Calculated properties

Ba3BeO4 (R-3c, #167) by an optimally tuned hybrid (PBE-based) -> tuned amount of Fock exchange in the short range 23.4 %, spread of the Wannier function used for tuning 1.79 Å²
Zn2SeS (P-4m2) by an optimally tuned hybrid (PBE-based) -> tuned amount of Fock exchange in the short range 33.6 %, spread of the Wannier function used for tuning 3.10 Å²
BaCu2SnS4 (P3121) by an optimally tuned hybrid (PBE-based) -> tuned amount of Fock exchange in the short range 26.4 %, spread of the Wannier function used for tuning 0.75 Å²
MgBe3Po2Te2 (P3m1) by an optimally tuned hybrid (PBE-based) -> tuned amount of Fock exchange in the short range 40.6 %, spread of the Wannier function used for tuning 2.96 Å²
Cs7GeAs7S15 (P1, #1) by an optimally tuned hybrid (PBE-based) -> tuned amount of Fock exchange in the short range 28.9 %, spread of the Wannier function used for tuning 2.40 Å²
TaIrSn (F-43m) by an optimally tuned hybrid (PBE-based) -> tuned amount of Fock exchange in the short range 13.8 %, spread of the Wannier function used for tuning 5.50 Å²
OsSi2P4 (Cm, #8) by an optimally tuned hybrid (PBE-based) -> tuned amount of Fock exchange in the short range 9.4 %, spread of the Wannier function used for tuning 2.47 Å²
KLiAgSbSe4 (I-4) by an optimally tuned hybrid (PBE-based) -> tuned amount of Fock exchange in the short range 32.8 %, spread of the Wannier function used for tuning 2.27 Å²
Cs2GeTeSe2 (C2/m, #12) by an optimally tuned hybrid (PBE-based) -> tuned amount of Fock exchange in the short range 36.6 %, spread of the Wannier function used for tuning 2.77 Å²
Na2LiBiO4 (P2/c, #13) by an optimally tuned hybrid (PBE-based) -> tuned amount of Fock exchange in the short range 24.2 %, spread of the Wannier function used for tuning 0.96 Å²
KNaBiS2 (Pc, #7) by an optimally tuned hybrid (PBE-based) -> tuned amount of Fock exchange in the short range 32.4 %, spread of the Wannier function used for tuning 5.44 Å²
anti-Ruddlesden-Popper Ba4Sb2O by an optimally tuned hybrid (PBE-based) -> tuned amount of Fock exchange in the short range 30.2 %, spread of the Wannier function used for tuning 4.83 Å²